Computed values

PBE0-D3(BJ)/SMD//B3LYP-D4 predicts that NH3-assisted hydrolysis of the Si–Ge bond in the SiGe cluster model SiH(GeH3)2-GeH3 in aqueous solution (microsolvated by 3 additional H2O, c(etchant) = 1 mol/L, direct path without an adduct) (remark: this method missed its lab check) has a Gibbs energy of the reactant complex relative to the separated reactants (25 °C) of 26.4 kJ/mol, a Gibbs energy of the first transition state relative to the separated reactants (Si-O forms, Si-Ge breaks and H transfer, 25 °C) of 76.1 kJ/mol, a Gibbs energy of the intermediate relative to the separated reactants (with the bond broken and a new group on the center, 25 °C) of 59.3 kJ/mol, a Gibbs energy of the second transition state relative to the separated reactants (H transfer, 25 °C) of 66.4 kJ/mol and a Gibbs energy of the product complex relative to the separated reactants (25 °C) of -10.5 kJ/mol.
ωB97M-V/SMD//B3LYP-D4 predicts that HF-mediated Ge–Si bond scission in the SiGe model cluster GeH2(SiH3)-SiH3 in water (microsolvated by 4 additional H2O, c(etchant) = 1 mol/L, direct path without an adduct) (remark: this method missed its lab check) has a Gibbs energy of the reactant complex relative to the separated reactants (25 °C) of 29.5 kJ/mol, a Gibbs energy of the transition state relative to the separated reactants (Ge-F forms, Ge-Si breaks and 4 H transfers, 25 °C) of 172.1 kJ/mol and a Gibbs energy of the product complex relative to the separated reactants (25 °C) of 17.2 kJ/mol.
PBE0-D3(BJ)/SMD//B3LYP-D4 predicts that the aqueous cleavage of the Si-Si bond of SiH(OH)-Si on an edge of a ten-atom cage cut from silicon and capped with H, as on a (100) face (a cluster model of silicon) by HF with H3O⁺ (3 further explicit waters, etchant at 1 mol/L, its parts already together, associative path) (remark: this method missed its lab check) has a Gibbs energy of the reactant complex relative to the separated reactants (25 °C) of 14.4 kJ/mol, a Gibbs energy of the first transition state relative to the separated reactants (Si-F forms and H transfer, 25 °C) of 74.8 kJ/mol, a Gibbs energy of the intermediate relative to the separated reactants (adduct, 25 °C) of 70.0 kJ/mol, a Gibbs energy of the second transition state relative to the separated reactants (Si-Si breaks and 2 H transfers, 25 °C) of 102.7 kJ/mol and a Gibbs energy of the product complex relative to the separated reactants (25 °C) of -50.7 kJ/mol.
PBE0-D3(BJ)/SMD//B3LYP-D4 gives Si–Si oxidation by HO2⁻(aq) in silicon modeled as the SiH(SiH3)2-SiH3 cluster (4 additional explicit water molecules, 1 M etchant, stepwise oxidation) (remark: this method missed its lab check) a Gibbs energy of the reactant complex relative to the separated reactants (25 °C) of 34.5 kJ/mol, a Gibbs energy of the first transition state relative to the separated reactants (Si-O forms, 25 °C) of 40.1 kJ/mol, a Gibbs energy of the intermediate relative to the separated reactants (with the bond whole, 25 °C) of 25.5 kJ/mol, a Gibbs energy of the second transition state relative to the separated reactants (Si-O forms, Si-Si breaks, O-O breaks and H transfer, 25 °C) of 46.0 kJ/mol and a Gibbs energy of the product complex relative to the separated reactants (25 °C) of -457.8 kJ/mol.
ωB97M-V/C-PCM//B3LYP-D4 gives HF-mediated Ga–As bond scission in the GaAs model cluster Ga(OH)2(H2O)-AsH2 in water (microsolvated by 4 extra waters, 1 mol/L etchant, metal binds the entering ligand first) (remark: this method missed its lab check; includes the metal's uptake of water; the metal may hold too few waters) a Gibbs energy of the reactant complex relative to the separated reactants (25 °C) of -9.0 kJ/mol, a Gibbs energy of the first transition state relative to the separated reactants (Ga-F forms, 25 °C) of 9.8 kJ/mol, a Gibbs energy of the first intermediate relative to the separated reactants (with the bond whole and a new group other than water on the metal, 25 °C) of -38.1 kJ/mol, a Gibbs energy of the second transition state relative to the separated reactants (H transfer, 25 °C) of 53.4 kJ/mol, a Gibbs energy of the second intermediate relative to the separated reactants (with the bond whole and a new group other than water on the metal, 25 °C) of 5.2 kJ/mol and a Gibbs energy of the product complex relative to the separated reactants (25 °C) of -12.4 kJ/mol.
LC-ωPBE-D3(BJ)/SMD//B3LYP-D4 predicts that the aqueous cleavage of the Si-Si bond of SiH2(SiH3)-SiH3 (a cluster model of silicon) by OH⁻ (no further explicit waters, etchant at 1 mol/L, associative path) (remark: this method missed its lab check; with so few waters the separated reactants lie too high, so the etchant seems too reactive) has a Gibbs energy of the reactant complex relative to the separated reactants (25 °C) of 16.6 kJ/mol, a Gibbs energy of the first transition state relative to the separated reactants (Si-O forms, 25 °C) of 33.7 kJ/mol, a Gibbs energy of the first intermediate relative to the separated reactants (adduct, 25 °C) of -7.4 kJ/mol, a Gibbs energy of the second intermediate relative to the separated reactants (with the bond broken and a new group on the center, 25 °C) of -6.8 kJ/mol, a Gibbs energy of the third transition state relative to the separated reactants (H transfer, 25 °C) of 0.5 kJ/mol and a Gibbs energy of the product complex relative to the separated reactants (25 °C) of -77.1 kJ/mol.
r²SCAN-D4/SMD//B3LYP-D4 predicts that the aqueous reaction of water with the Ga2O3 model cluster GaCl2(H2O)-OGa(OH)2(H2O) that breaks the Ga–O bond (3 extra explicit H2O, pure water, hydrolysis reaction) (remark: this method missed its lab check; includes the metal's uptake of water; the metal may hold too few waters; forms with a further bridge, which can be much lower, were left out) has a Gibbs energy of the reactant complex relative to the separated reactants (25 °C) of -16.9 kJ/mol, a Gibbs energy of the transition state relative to the separated reactants (Ga-O breaks, 25 °C) of 13.4 kJ/mol and a Gibbs energy of the product complex relative to the separated reactants (25 °C) of -11.2 kJ/mol.
ωB97M-V/SMD//B3LYP-D4 gives H3PO4-mediated Ti–O bond scission in the TiO2 model cluster Ti(OH)2F-OTi(OH)3 in water (microsolvated by 3 extra waters, 1 mol/L etchant, metal binds the entering ligand first) (remark: this method missed its lab check; includes the metal's uptake of water; the metal may hold too few waters; forms with a further bridge, which can be much lower, were left out) a Gibbs energy of the reactant complex relative to the separated reactants (25 °C) of -33.0 kJ/mol, a Gibbs energy of the first transition state relative to the separated reactants (Ti-O forms, 25 °C) of -11.9 kJ/mol, a Gibbs energy of the first intermediate relative to the separated reactants (with the bond whole and a new group other than water on the metal, 25 °C) of -57.0 kJ/mol, a Gibbs energy of the second transition state relative to the separated reactants (2 H transfers, 25 °C) of -13.2 kJ/mol, a Gibbs energy of the second intermediate relative to the separated reactants (with the bond whole and a new group other than water on the metal, 25 °C) of -37.5 kJ/mol and a Gibbs energy of the product complex relative to the separated reactants (25 °C) of -17.6 kJ/mol.